Computed values

LAK on r2SCAN geometries run on Ge-substituted 3C-SiC (F-43m, 0.926% of the Si sublattice, dopant concentration 4.5×10²⁰ cm⁻³), periodic array of neutral dopants, at the undoped r2SCAN lattice, no spin-orbit coupling (remark: not checked against measurements) finished: number of free carriers per dopant in the host's bands = 0.00